Simulation summary

Crystal  Symmetry  System  Theory  Remark  Result  measured
ScNb₃Zr₂  #189  same cell size and shape as ScHf₃Zr₂  DFT-r2SCAN  -  lowest optical phonon at the zone centre (negative if imaginary) -35.54 cm⁻¹  -
CdCu₂GeTeSe₃  #8  -  PET-OMat-S+D3(BJ) (machine-learned potential)  -  formation energy -0.2 eV/atom  -
Rb₂PoCl₆  #87  -  DFT-HSE06  -  computed smallest direct gap 4.504 eV  -
spinel MgV₂O₄  -  uniaxial strain ε = -0.8% along [001]  DFT-r2SCAN  not the ground state  density 4.277 g/cm³; mean distance to the nearest neighbour 1.974 Å; shortest distance from O to its first shell of neighbours 1.958 Å; longest distance from O to its first shell of neighbours 2.022 Å; mean transverse strain 0.400 %  unstrained MgV2O4 (magnesiocoulsonite, spinel, Fd-3m): density = 4.31 g/cm³ (natural mineral)
AgAlSiS₄  #82  -  N12  -  hole mass (harmonic mean over directions) 1.562 m_e; shear modulus (Hill average) 20.50 GPa; Young's modulus (Hill average) 52.94 GPa; elastic constant C11 63.06 GPa; elastic constant C12 22.47 GPa  -
HfZr2Pd  P4/mmm  -  DFT-PBEsol  -  density of states within about 0.2 eV of the Fermi level 0.839 states/eV per atom; shear modulus (Hill average) 50.21 GPa; Young's modulus (Hill average) 133.1 GPa; elastic constant C11 202.7 GPa; elastic constant C12 79.05 GPa; elastic constant C13 111.3 GPa  -
Sc2AsTe  P63/mmc  -1% biaxial strain in the (0001) plane  DFT-r2SCAN  -  lowest optical phonon at the zone centre (negative if imaginary) 82.00 cm⁻¹  -
Ir₄Pd₂In₅Ga  #139  -  DFT-HSE06  -  volume 16 Å³/atom  -